DFT results

Co2MnS4 in P-1
functional: SevenNet-0 (machine-learned potential)
remark: not the ground state
volume: 14.0 Å^3/atom

1T-NbTe2 in P-3m1
functional: DFT (LDA)
wavenumber of the lowest-lying optical phonon at the Brillouin zone centre (negative if imaginary): 113.1 1/cm

CdN6 in C2
functional: DFT (PBEsol)
remark: without LO-TO splitting
highest phonon wavenumber at q = 0 (without LO–TO splitting): 2173 1/cm

Hf3GeO8 in I-42m
functional: DFT (PBEsol)
highest Gamma-point phonon wavenumber of the calculated cell: 742.0 1/cm

TiPtGeSi in Pmn2_1
functional: MACE-MPA-0 (machine-learned potential)
volume: 16.2 Å^3/atom

TiSiC2 in R3m
functional: PET-OMat-S (machine-learned potential)
C44: 31.16 GPa
ν_VRH: 0.327

Ga2Ca2O5 in Ima2
functional: MACE-MPA-0+D3(BJ) (machine-learned potential)
formation energy from the elements: -2.64 eV/atom

AlIn4Sb4As in Imm2
functional: DFT (r2SCAN)
mass density: 5.357 g/cm3
nearest-neighbor distance averaged over all atoms: 2.741 Å
lattice constant a: 4.508 Å
unit-cell parameter b: 4.526 Å
lattice constant c: 31.85 Å
average Sb-site bond length (4 nearest neighbors): 2.799 Å

Zn2ZrAg in P4/mmm
functional: PET-MAD-S 1.6 (machine-learned potential)
formation energy from the elements: -0.20 eV/atom

BiInO4 in Cmmm, +0.75% (001) biaxial strain
functional: HISS
theoretical energy band gap: 2.13 eV

WVNbTi in F-43m, +1.5% equibiaxial strain in (001), other strain components zero
functional: optB88-vdW
electronic DOS in a window of about ±0.2 eV centered on the Fermi energy: 1.766 states/eV per atom
average electron speed at the Fermi level: 3.636 10⁵ m/s
E_strain: 9.865 meV per atom
direction-averaged in-plane stress σ_ip (positive for tension): 5.731 GPa

ZrMoS4 in Pm
functional: r²SCAN+D3(BJ)
wavenumber of the lowest-lying optical phonon at the Brillouin zone centre (negative if imaginary): 114.0 1/cm

Nb5TaNa2O16 in P1
functional: SevenNet-0 (machine-learned potential)
wavenumber of the lowest-lying optical phonon at the Brillouin zone centre (negative if imaginary): 64.07 1/cm

Al3Pt2Ru2Ti in P4mm
functional: DFT (PBEsol)
C33: 391.3 GPa
C44: 98.04 GPa
ν_VRH: 0.310
aggregate compressional wave velocity V_P: 5.630 km/s
aggregate shear-wave velocity V_S: 2.956 km/s
Debye temperature Θ_D from the average sound velocity: 408.7 K

NiYGe2 in R-3m
functional: hybrid DFT (HSE06)
wavenumber of the lowest-lying optical phonon at the Brillouin zone centre (negative if imaginary): 141.4 1/cm

SrCa2O3 in P-3m1
functional: mBEEF
formation energy from the elements: -3.11 eV/atom